Computed values

tetragonal IrCoGe$_2$ (iridium cobalt germanide) [P4/mmm, no. 123] | GGA-PBEsol | density of states within about 0.2 eV of the Fermi energy: 0.741 states/eV per atom | average Fermi velocity: 4.132 10⁵ m/s | spin polarization ratio near the Fermi energy: -15.22 % | Voigt–Reuss–Hill shear modulus: 41.52 GPa | Hill-averaged Young's modulus: 116.4 GPa | C$_{11}$: 275.1 GPa
Ti3Ru2Sn3 [P-62m], (10-10) surface, 12.6 Å film | r²SCAN | density of states within about 0.2 eV of the Fermi energy: 0.619 states/eV per atom